PbGe2 (I41/amd) | DFT-PBEsol (remark: metallic, and in good metals electrons carry most of the heat; the lattice part leaves out scattering by electrons, so may be too high) | lowest optical-branch frequency at the BZ center (negative for an imaginary mode): 31.57 cm⁻¹ | orientation-averaged phonon thermal conductivity at 300 K: 8.023 W/(m·K) | phonon thermal conductivity κph in the plane normal to c at 300 K: 8.631 W/(m·K) | orientation-averaged phonon thermal conductivity at 300 K for isotopically pure material: 8.182 W/(m·K)
YNiC2 (Amm2) | PET-OMat-S (machine-learned potential) | lowest optical-branch frequency at the BZ center (negative for an imaginary mode): 191.0 cm⁻¹
YZn2Ga2 (I4/mmm), at 3 GPa | DFT-r2SCAN | lowest optical-branch frequency at the BZ center (negative for an imaginary mode): 82.05 cm⁻¹
BeZnS2 (Pmc21) | PET-OMat-S+D3(BJ) (machine-learned potential) | lowest optical-branch frequency at the BZ center (negative for an imaginary mode): 76.75 cm⁻¹
Cs4TlBr5 (I4), under biaxial strain of +1% in the (001) plane, other dimensions fixed | DFT-r2SCAN | lowest optical-branch frequency at the BZ center (negative for an imaginary mode): 28.69 cm⁻¹ | ε∞ (isotropic average): 2.679 | directionally averaged long-wavelength refractive index: 1.637 | ne − no: 0.001
Rb2ZnCl4 (rubidium tetrachlorozincate) (I4/mmm) | AM05 | lowest optical-branch frequency at the BZ center (negative for an imaginary mode): 52.06 cm⁻¹
CsK3Cl4 (Cmmm) | PET-OMAD-S (machine-learned potential) | lowest optical-branch frequency at the BZ center (negative for an imaginary mode): 45.52 cm⁻¹
AlBAs2 (R3m), (0001) plane strained biaxially by +1% | DFT-PBEsol | lowest optical-branch frequency at the BZ center (negative for an imaginary mode): 85.70 cm⁻¹ | orientation-averaged phonon thermal conductivity at 300 K: 53.45 W/(m·K) | phonon thermal conductivity κph in the plane normal to c at 300 K: 56.56 W/(m·K) | c-axis phonon thermal conductivity κph at T = 300 K: 47.22 W/(m·K) | orientation-averaged phonon thermal conductivity at 300 K for isotopically pure material: 54.01 W/(m·K)
Pt2CuZn (I4/mmm) | DFT-PBEsol | lowest optical-branch frequency at the BZ center (negative for an imaginary mode): 99.76 cm⁻¹ | phonon resistivity ρph perpendicular to c at T = 300 K: 4.178 μΩ-cm | phonon resistivity ρph parallel to c at T = 300 K: 3.272 μΩ-cm | total EPC strength λ: 0.168 | conduction-electron mean free path at 300 K: 24.79 nm
LaPdMnGe2 (I-4m2), (110) plane strained biaxially by +1% | DFT-PBEsol | lowest optical-branch frequency at the BZ center (negative for an imaginary mode): 72.08 cm⁻¹
MgPt2In (Cmcm) | DFT-PBEsol | lowest optical-branch frequency at the BZ center (negative for an imaginary mode): 49.82 cm⁻¹ | total EPC strength λ: 0.225 | conduction-electron mean free path at 300 K: 24.07 nm
Al5PAs3Sb (R3m) | PET-OMat-S (machine-learned potential) | lowest optical-branch frequency at the BZ center (negative for an imaginary mode): 44.09 cm⁻¹ | orientation-averaged phonon thermal conductivity at 300 K: 25.55 W/(m·K) | phonon thermal conductivity κph in the plane normal to c at 300 K: 31.83 W/(m·K) | orientation-averaged phonon thermal conductivity at 300 K for isotopically pure material: 25.71 W/(m·K)
Ca4Zn3HgAs4 (P1) | DFT-r2SCAN | lowest optical-branch frequency at the BZ center (negative for an imaginary mode): 36.57 cm⁻¹
Ag2BiAsO6 (C2), uniaxial [100] strain of +2.4%, laterally clamped | DFT-r2SCAN | lowest optical-branch frequency at the BZ center (negative for an imaginary mode): 61.53 cm⁻¹
Sc4In3N7 (Immm) | DFT-r2SCAN | lowest optical-branch frequency at the BZ center (negative for an imaginary mode): 87.55 cm⁻¹ | orientation-averaged phonon thermal conductivity at 300 K: 11.67 W/(m·K) | orientation-averaged phonon thermal conductivity at 300 K for isotopically pure material: 11.68 W/(m·K)
ZrS2 (P63mc), -1.5% biaxial strain in the (0001) plane | r²SCAN+D3(BJ) | lowest optical-branch frequency at the BZ center (negative for an imaginary mode): 24.09 cm⁻¹
PbSn4Te5 (R-3m) | DFT-PBEsol | lowest optical-branch frequency at the BZ center (negative for an imaginary mode): 29.27 cm⁻¹
TaNbCu3Ru3 (P4mm) | DFT-PBEsol | lowest optical-branch frequency at the BZ center (negative for an imaginary mode): 101.9 cm⁻¹
Ta2Pb2CGe3 (Pmm2) | DFT-PBEsol | lowest optical-branch frequency at the BZ center (negative for an imaginary mode): -97.75 cm⁻¹
GdYIr3Ga (R3m) | DFT-r2SCAN | lowest optical-branch frequency at the BZ center (negative for an imaginary mode): 56.45 cm⁻¹
In10PN (P2/m) | DFT-PBEsol (remark: doubtful: the cells may differ in a second way, such as a distortion that only some of them made, so their differences needn't come from the stated change) | lowest optical-branch frequency at the BZ center (negative for an imaginary mode): 19.67 cm⁻¹
CdTlAs3O6 (R3) | DFT-r2SCAN | lowest optical-branch frequency at the BZ center (negative for an imaginary mode): 39.64 cm⁻¹ | ε∞ (isotropic average): 3.660 | directionally averaged long-wavelength refractive index: 1.913 | ne − no: 0.032
CaZr2SO8 (Cmmm) | DFT-HSE06 | lowest optical-branch frequency at the BZ center (negative for an imaginary mode): 60.68 cm⁻¹
CsCu4P3 (R-3m) | DFT-HSE06 | lowest optical-branch frequency at the BZ center (negative for an imaginary mode): 50.24 cm⁻¹
Ti2Ni (I4/mmm), (001) plane strained biaxially by -1.2% | EAM (force field) | lowest optical-branch frequency at the BZ center (negative for an imaginary mode): 206.9 cm⁻¹
MgScAu2 (P63/mmc) | DFT-PBEsol | lowest optical-branch frequency at the BZ center (negative for an imaginary mode): 49.00 cm⁻¹ | phonon resistivity ρph perpendicular to c at T = 300 K: 20.89 μΩ-cm | phonon resistivity ρph parallel to c at T = 300 K: 23.99 μΩ-cm | total EPC strength λ: 0.345 | conduction-electron mean free path at 300 K: 6.292 nm
Ge2SSe3 (Pm) | r²SCAN+D3(BJ) | lowest optical-branch frequency at the BZ center (negative for an imaginary mode): 89.18 cm⁻¹
Na2SnGeI6 (R3) | DFT-HSE06 (remark: doubtful: this method may have relaxed the cell to another structure than the given one) | lowest optical-branch frequency at the BZ center (negative for an imaginary mode): 22.76 cm⁻¹
Li2TeO3 (lithium tellurite) (P321) | DFT-PBEsol | lowest optical-branch frequency at the BZ center (negative for an imaginary mode): -225.9 cm⁻¹ | ε∞ (isotropic average): 3.742 | directionally averaged long-wavelength refractive index: 1.934 | ne − no: -0.139
MgHgSe2 (P-4m2), (001) plane strained biaxially by +1.2% | DFT-PBEsol | lowest optical-branch frequency at the BZ center (negative for an imaginary mode): 38.34 cm⁻¹ | orientation-averaged phonon thermal conductivity at 300 K: 2.040 W/(m·K) | phonon thermal conductivity κph in the plane normal to c at 300 K: 2.265 W/(m·K) | c-axis phonon thermal conductivity κph at T = 300 K: 1.589 W/(m·K) | orientation-averaged phonon thermal conductivity at 300 K for isotopically pure material: 2.060 W/(m·K)
Zr3SSe5 (P3m1), at 2 GPa | GFN1-xTB (tight binding) (remark: doubtful: it relaxed to a cell whose proportions differ from the given one's by over 8%) | lowest optical-branch frequency at the BZ center (negative for an imaginary mode): 22.96 cm⁻¹
Ag3As11 (Cm), (001) plane strained biaxially by -1% | DFT-PBEsol | lowest optical-branch frequency at the BZ center (negative for an imaginary mode): 35.35 cm⁻¹